wurtzite ZnS with Cd on 16.7% of the cation sites, stress-free, one quasi-random Zn40Cd8S48 cell, uniform polarization reversal through the layered hexagonal structure
functional: r2SCAN+rVV10
remark: this method missed its lab check; real films switch at far lower fields
intrinsic coercive field for forward switching, from the steepest slope of the energy path: 33.3 MV/cm
homogeneous-switching coercive field from the path's steepest slope, backward: 33.3 MV/cm

zinc-blende GeSi (F-43m), interstitial Au, ordered model, charge +1, no free-carrier scattering, 1e20 defects/cm³
functional: HSE06 (partly with r2SCAN force constants) + T-matrix and Boltzmann transport
remark: the same calculation in r2SCAN missed its lab check on dopants that give free carriers; may not be converged in the phonon mesh; the real, disordered material conducts heat much less well; rough, as an atom is too loosely held to be harmonic
phonon thermal conductivity degradation (T = 300 K): 78 %
additional thermal resistivity at room temperature: 27 m K/kW

3C-SiC (F-43m), Be on Si's site, 3C polytype, charge 0, spin 1, about C2v symmetry, nucleus: Be with 2 C at 1.78 to 1.79 Å, part of the defect, 2.11 Å from the atom with the most spin
functional: r2SCAN on HSE06 geometries
A_iso(⁹Be): 4.47 MHz
⁹Be anisotropic hyperfine parameter b (A∥ = a + 2b): 0.72 MHz
quadrupole interaction constant eQV_zz/h for ⁹Be: -1.48 MHz
net spin within the atom's Voronoi cell: 0.112 electrons

aqueous oxidation of the Si-H bond in SiF3-H by H2O2 with NH3, 3 further explicit waters, etchant at 1 mol/L, its parts already together, multistep oxidation
functional: PBE0-D3(BJ)/SMD//B3LYP-D4
remark: this method missed its lab check; the change with temperature is unreliable
log10 of the Eyring rate constant per bond (s⁻¹) at 80 °C and 1 M preassociated etchant: 1.8

alpha-quartz silica (P3221, trigonal), pair made of substitutional Zr on the Si site and interstitial O, charge +1, spin 1/2, about C1 symmetry
functional: HSE06 hybrid DFT
sum of O atomic spin populations: 1.00 electrons
sum of Si atomic spin populations: 0.01 electrons
sum of Zr atomic spin populations: 0.00 electrons

Hf–O bond cleavage in Hf(OH)F2-OHf(OH)3 (a cluster model of HfO2) by H3PO4 in aqueous solution, 3 further explicit waters, etchant at 1 mol/L, a path on which the metal first binds the new group
functional: r2SCAN-D4/SMD//B3LYP-D4
remark: this method missed its lab check; includes the metal's uptake of water; the metal may hold too few waters; forms with a further bridge, which can be much lower, were left out
Gibbs free energy of the reactant complex relative to the separated reactants at 25 °C: -115.5 kJ mol⁻¹
Gibbs energy of activation Δ‡G for TS1 measured from the isolated reactants (formation of the Hf-O bond, 25 °C): -97.6 kJ mol⁻¹
Gibbs free energy at 25 °C of intermediate Int1 (after the metal binds a new ligand other than water, before bond cleavage) referenced to the infinitely separated reactants: -154.6 kJ mol⁻¹
ΔG(separated reactants → Int2) at 25 °C, with the bond still intact and a new ligand other than water on the metal: -115.5 kJ mol⁻¹
relative Gibbs energy of the post-reaction complex (25 °C, separated reactants as zero): -133.2 kJ mol⁻¹

In-Ga-Zn oxide (amorphous, 3:1:2 metal atomic ratio), O atom (bonded to 3 In and 1 Zn; 3.66 Å from the defect) at interstitial H (charge +1; as a hydroxyl; nearest metals In at 2.5 Å, Ga at 2.5 Å, In at 2.6 Å, In at 2.7 Å and Zn at 2.8 Å)
functional: r2SCAN meta-GGA
remark: such values missed their lab check; a learned potential made the glass; the sign means little, as η is near 1
¹⁷O C_Q: -2.02 MHz
asymmetry η_Q of the quadrupole coupling tensor: 0.94

β-Si3N4(0001) with NH2 and NH coverages of 6.0 and 6.0 nm⁻², band of the symmetric N-H stretch of weakly hydrogen-bonded NH2 bonded to Si (2 modes per cell) at the reacting site after the step Ru(dmbd)(CO)3 → Ru(dmbd)(CO)2* + CO (dmbd = 2,3-dimethylbutadiene), 1.5 nm² cell
functional: DFT (PBEsol)
remark: not checked against measurements; the product may have lower forms
surface-normal component of the infrared intensity per cell: 13 km/mol